Computed values

Formula; Space group; Case; Method; Result
CaCu2In; P4/mmm, no. 123; -; HSE06; "electronic density of states near the Fermi level (within about 0.2 eV) 0.337 states/eV per atom; mean Fermi speed 8.354 10⁵ m/s; shear modulus (VRH average) 23.49 GPa; VRH-averaged elastic modulus E 61.31 GPa; elastic stiffness c11 92.77 GPa; elastic stiffness c12 31.75 GPa"
α-Sn; Fd-3m; -0.5% biaxial strain in the (110) plane; r2SCAN; "electronic density of states near the Fermi level (within about 0.2 eV) 0.029 states/eV per atom; strain energy per atom 0.490 meV/atom; average in-plane stress (tensile positive) -0.452 GPa"